According to binary-encounter-Bethe (BEB) theory on Hartree-Fock orbitals with an ωB97M-V threshold, gaseous WF3Cl2 (name: dichlorotrifluorotungsten) (remark: not checked against measurements; Hartree-Fock's electronic state may differ from DFT's) has an electron collisional ionisation rate coefficient in a Maxwellian plasma with kT_e = 2 eV of 1.2e-16 m³/s, an electron collisional ionisation rate coefficient in a Maxwellian plasma with kT_e = 3 eV of 1.2e-15 m³/s, an electron collisional ionisation rate coefficient in a Maxwellian plasma with kT_e = 5 eV of 9.7e-15 m³/s and an electron collisional ionisation rate coefficient in a Maxwellian plasma with kT_e = 10 eV of 6.2e-14 m³/s.
According to CCSD(T)//ωB97X-D3(BJ), gaseous Si(OMe) (name: methoxosilicon) (remark: not checked against measurements) has a first vertical ionization energy of 6.71 eV, an adiabatic ionization energy (AIE) of 6.21 eV, a vertical first electron affinity of 0.30 eV, an electron affinity (adiabatic) of 0.46 eV and an anion VDE of 0.61 eV.
Measurements on Si (Fd-3m) find a defect level above the valence band of 0.28 eV (for Mo, donor, interstitial, activation energy). According to r2SCAN meta-GGA, interstitial Mo in diamond cubic Si [Fd-3m] (in its lowest form at each charge) has a donor level (1+/0) above Ev of 0.08 eV, a d(ET − EV)/dp, +1/0 level of -13 meV/GPa and a pressure coefficient of EC − ε(+1/0) of -4 meV/GPa.
As measured, V3B4 (Immm) has a formation enthalpy of -486.6 kJ/mol (298 K). According to rev-vdW-DF2, orthorhombic vanadium boride V3B4 [Immm] (remark: not checked against measurements) has a formation energy per atom of -0.83 eV/atom.
According to rev-vdW-DF2, the transition state for diffusion of C into the Rh(110) surface (1.6 C atoms/nm², between its most stable site up to 2.15 Å deep and that 2.15 to 4.3 Å deep) has a Δr_max (host atoms) of 0.54 Å and a strain energy in the host matrix of 1.45 eV.
At the r2SCAN meta-GGA level, O at the Cu(111)/TaN(0001) coincidence interface with Ta-terminated WC-type TaN (energetically preferred interstitial site, solute coverage of one atom per 0.66 nm², surface unit cells matched 4:3, relative rotation 30°, -0.6% and -0.6% strain on TaN) (remark: not checked against measurements; an idealized interface, with no sites tried inside the TaN) shows an E_seg relative to an interstitial site in bulk Cu (negative if bound) of -2.69 eV.
At the PBEsol + Boltzmann transport with a constant relaxation time level, orthorhombic gold thallium antimonide AuTlSb [Pna21] (structure optimized with r2SCAN, axes chosen so that b > a > c) (remark: the same calculation in r2SCAN missed its lab check on Hall coefficients for a constant mean free path; without dispersion, so weakly bound layers or chains may lie too far apart; so anisotropic that a polycrystal's value can lie far from the mean) shows an ordinary Hall coefficient for B ∥ a and ωcτ ≪ 1 at 295 K (RH < 0 for electrons) of 23.0 ×10⁻¹⁰ m³/C, a low-field Hall coefficient R0 for H ∥ b at T = 295 K of 23.2 ×10⁻¹⁰ m³/C, an ordinary weak-field Hall coefficient at 295 K with the field along the c axis (negative for electron-like carriers) of 18.6 ×10⁻¹⁰ m³/C and an orientation-averaged normal Hall coefficient at 295 K (low field, negative for n-type conduction) of 21.6 ×10⁻¹⁰ m³/C.
At the ωB97X-D3(BJ) level, gaseous WOCl2 (name: dichlorooxotungsten) (remark: a ground state's spin is unsure) shows a net Hirshfeld charge on the W atom of 0.61 e, a net Hirshfeld charge on the O atom of -0.29 e, a Hirshfeld charge per Cl atom of -0.16 e, a Hirshfeld ρs(W) of 1.85, a Hirshfeld ρs(O) of -0.04 and an integrated spin density on each Cl atom (Hirshfeld partitioning) of 0.10.
At the HSE06 hybrid DFT level, a fluorine-on-oxygen substitution in monoclinic hafnium zirconium oxide HfZrO4 [Pc] (polar orthorhombic phase, Hf and Zr in alternate (001) planes, charge 0, spin 1/2, on the O site with 1 Hf and 2 Zr at a mean 2.11 Å, about C1 symmetry, nucleus: Zr with 6 O at 2.11 to 2.39 Å and 1 F at 2.20 Å, with the most spin) shows a net spin within the atom's Voronoi cell of 0.468 electrons, a s-orbital spin population in the atom's PAW sphere of 0.040 electrons, a net p-electron spin within the atom's projector augmented-wave sphere of -0.001 electrons, an integrated d spin density inside the atomic PAW sphere of 0.357 electrons and a f-projected spin magnetization within the atom's PAW sphere of 0.001 electrons.
According to r2SCAN meta-GGA, an O atom (bonded to 1 In, 2 Ga and 1 Zn; 2.77 Å from the defect) at an O vacancy holding two H (charge 0; as two H on metals; the missing O was bonded to 3 Ga; nearest metals Ga at 1.6 Å, Ga at 2.1 Å, Ga at 2.8 Å, Ga at 2.9 Å and Zn at 3.3 Å) in amorphous InGaZnO4 (cooled at 3 K/ps) (remark: not checked against measurements; a learned potential made the glass; includes a lasting rearrangement of the glass; with the core hole its sign may differ) has an O 1s BE shift (initial state only) vs. mean O BE of the defect-free film of 0.13 eV and an O 1s binding energy shift in the initial-state approximation, relative to the same atom without the defect of 0.20 eV.
According to HSE06 ΔSCF on r2SCAN geometries, C on O's site next to Ge on Al's site in α-Al2O3 [R-3c] (charge -1, atom: Al with 1 C at 1.86 Å and 5 O at 1.88 to 2.06 Å, 1.9 Å from the defect) (remark: such values missed their lab check, which had only other elements) has an Al 2p BE shift vs. pristine crystal of -1.67 eV.
According to scalar-relativistic r2SCAN, the Zn + Te system (two neutral atoms in free space) (lowest state identified, atoms colliding head-on, vs. initial relative kinetic energy) (remark: not checked against measurements) has a closest-approach distance at 1000 eV of 0.640 Å and a closest-approach distance at 3000 eV of 0.4589 Å.
At the r2SCAN meta-GGA level, a random zinc-blende GaAs0.75P0.25 alloy shows an a-axis length of 5.611 Å, a ⟨r_As-Ga⟩, mean bond length of 2.447 Å and a ⟨r_Ga-P⟩, mean bond length of 2.379 Å.
At the r2SCAN+rVV10 with HSE06 band edges + a hydrogenic model with r2SCAN's band mass level, a potassium-on-germanium substitution in α-GeTe (optimal growth conditions for doping, K at -2.15 eV and Ge at 0 eV on a chemical-potential scale where the pure elements are 0) (remark: not checked against measurements) shows a formation energy (charge 0, Fermi level at VBM) of 0.76 eV.
At the r2SCAN+rVV10 level, ZrO2 in the monoclinic P21/c phase with cation-site fractions of 12.5% Gd and 6.25% Ti and a compensating O-site vacancy fraction of 3.12% (fully relaxed, single Zr26Gd4Ti2O62 SQS) (remark: not checked against measurements; the polar phase is strongly distorted) shows an energy relative to the polar orthorhombic Pca2_1 phase of -4.3 meV per formula unit.
According to r2SCAN+rVV10, an O atom (in ClH3MoO3; bonded to H and Mo; donating an H bond to O) of the adsorbed product of the step O-MoCl2(OH)2* + H2O → O-MoCl(OH)3* + HCl (earlier: MoCl5 binds at O-H and loses Cl as HCl, then H2O replaces the grafted group's Cl with OH, releasing HCl (twice)) on (101)-oriented α-cristobalite SiO2 with a single-silanol surface concentration of 4.9 × 10¹⁴ cm⁻² (surface coverage 0.61 nm⁻²) (remark: the product may have lower forms) has an oxygen–hydrogen bond length of 0.99 Å, an oxygen–molybdenum bond length of 1.81 Å, a d(H···O) of the donated H-bond of 1.66 Å and a height along the surface normal, measured from the adsorbate-free slab's topmost heavy atom of 0.9 Å.
At the r2SCAN-D4/SMD//B3LYP-D4 level, the aqueous-phase reaction between HOCl and Ge(OH)2(GeH3)2 forming HCl and Ge(OH)2(GeH3)(OGeH3) (undissociated species, c = 1 mol/L, pure H2O as implicit solvent only) (remark: checked against only a few measurements) shows a Gibbs free energy change for the reaction at 25 °C of -291.6 kJ mol⁻¹.
According to PBEsol on r2SCAN geometries, amorphous SiO2 with one added Ir atom (ensemble mean over amorphous models, lowest-energy site in each) (remark: not checked against measurements; a learned potential made the glass; inside a band) has a triple donor level (3+/2+) above Ev of -0.64 eV.
At the transition-state theory on HSE06-D3(BJ)//r2SCAN+rVV10 level, the reaction H* + H* → H2(g) (recombinative desorption) at the two atoms of one dimer (Si-H and Si-H) on Si(001)-(2×1)-H surface, one C atom located just below the surface reaction site (2.36 nm² simulation cell) (remark: r2SCAN+rVV10 missed its lab check on barriers) shows a base-10 logarithm of the barrier-crossing rate constant in s⁻¹ at 400 °C of -5.7, a base-10 logarithm of the barrier-crossing rate constant in s⁻¹ at 600 °C of -1.3, a base-10 logarithm of the barrier-crossing rate constant in s⁻¹ at 800 °C of 1.5 and a base-10 logarithm of the barrier-crossing rate constant in s⁻¹ at 1000 °C of 3.4.
At the DFT (PBEsol) level, boron interstitial migration in rhombohedral perovskite AlLaO3 (path: the lowest for long-range travel within one plane, charge +3) (remark: not checked against measurements) shows an activation barrier for hopping of 1.56 eV.
According to CCSD(T)//ωB97X-D3(BJ), the gas-phase protolysis Al(C2H5)3 + HCOOH → Al(C2H5)2(HCOO) + C2H6 has a reaction enthalpy ΔHr (298 K) of -226.5 kJ mol⁻¹.
At the HSE06//r2SCAN+rVV10 level, a MoS2 monolayer with an H adatom density of 8.6 nm⁻² (in-plane supercell area: 1.40 nm2) (remark: a rebuilt layer, which a real surface needn't reach) shows a change in vacuum level on surface modification, aligned to the potential in the slab interior of -0.39 eV.
According to DFT-LDA, wurtzite AlN co-doped with 12.5% Mg and 12.5% Zr on the cation sublattice, with the dopants restricted to every other basal plane (unstrained Al36Mg6Zr6N48 supercell) has a static dielectric constant in the c-plane, strain-clamped of 9.55 and a low-frequency dielectric constant for E ∥ c, clamped cell of 11.46.
According to PBEsol + Boltzmann transport with a constant mean free path, tetragonal HfH2 (after r2SCAN structural relaxation) (remark: not checked against measurements) has a three-axis average of the transverse orbital MR at a field-mean free path product of 100 T nm of 1.5 %, a three-axis average of the transverse orbital MR at a field-mean free path product of 1000 T nm of 69 %, an orbital LMR at B × MFP = 100 T nm (mean of three axes) of 0.81 % and an orbital LMR at B × MFP = 1000 T nm (mean of three axes) of 23 %.